Computed values

amorphous In2O3, In atom (with a share of the trapped electrons; neighbours O at 2.08, 2.11, 2.19 and 2.45 Å; nearest metal In at 2.73 Å; 3.54 Å from the defect) at interstitial H (charge -1; as a hydroxyl; nearest metals In at 2.6 Å, In at 2.7 Å, In at 2.8 Å, In at 2.9 Å and In at 3.0 Å); r2SCAN meta-GGA (remark: not checked against measurements; a learned potential made the glass; metals trap two of the electrons, and in HSE06 such forms are almost never as stable as charge +1; includes a lasting rearrangement of the glass; without the cell's charged background, about 0.2 eV higher per unit of positive charge; with the core hole its sign may differ); initial-state ΔBE(In 1s) vs. the In mean in the defect-free film: 0.49 eV; initial-state In 1s core-level binding energy shift relative to the same atom in the defect-free structure: 0.22 eV
interstitial oxygen in an amorphous HfO₂ stack between TaN(001) electrodes, 2.1 Å from the electrode's outer plane at interface 1, 8.0×10¹³ per cm²; DFT (PBEsol) (remark: one site in one model; only its sign was checked against measurements); shift in electron barrier height (positive if the EWF increases): -0.03 eV
gaseous TaF5(AsH3), name: (arsine)pentafluorotantalum; ωB97X-D3(BJ); net atomic charge of tantalum in the Hirshfeld scheme: 0.84 e; lowest F Hirshfeld atomic charge: -0.24 e; maximum Hirshfeld partial charge among the F atoms: -0.20 e; Hirshfeld charge on the arsine ligand: 0.30 e
a-SiCN:H with 21 at.% H (modeled as Si₄₆N₃₂C₂₆H₂₈), one Cl2 molecule, at one cell's lowest site, centred 1.98 Å from the nearest atom of the undisturbed glass, closest contact Cl to H 2.28 Å; r²SCAN+rVV10 (remark: not checked against measurements; the glass is a bond-switching model; for the intact gas, which may also react with the glass); ΔE_sol (free gas → dissolved state, negative if exothermic): -0.51 eV; zero-point energy correction to the solution energy: 0.03 eV